According to r²SCAN, LaIr3Si2 [No. 191] (at a pressure of 7.5 GPa) has a cell length a of 5.565 Å, a c-axis lattice parameter of 3.635 Å, a ρ of 13.15 g/cm³, an average distance from each atom to its closest neighbor of 2.557 Å, a minimum distance from Si to its nearest neighbors of 2.426 Å and a distance from Si to its farthest first-shell neighbor of 2.426 Å.
According to r²SCAN, TaNbO4 [Pmmm] (-1.2% uniaxial strain along [010]) has a cell length a of 2.904 Å, a b-axis lattice constant of 6.919 Å, a c-axis lattice parameter of 6.997 Å, a ρ of 7.980 g/cm³, an average distance from each atom to its closest neighbor of 2.000 Å and a minimum distance from Ta to its nearest neighbors of 1.978 Å.